Computed values

PBE0-D3(BJ)//ωB97X-D3(BJ) gives gaseous OCH2CF3 (name: 2,2,2-trifluoroethoxyl radical) (remark: not checked against measurements) a vertical ionization energy of 11.40 eV, an adiabatic ionization energy (the cation is rearranged) of 7.95 eV, a vertical electron affinity of 2.11 eV and an anion vertical detachment energy of 2.54 eV.

ωB97M-V//ωB97X-D3(BJ) gives gaseous EtCOOH (name: propionic acid) a vertical ionization energy of 10.64 eV and an adiabatic ionization energy of 10.25 eV.